Computed values

At the DFT (PBEsol) level, TaCr<sub>2</sub> (I4<sub>1</sub>/amd) shows a density of states within about 0.4 eV of the Fermi level of 1.054 states/eV per atom.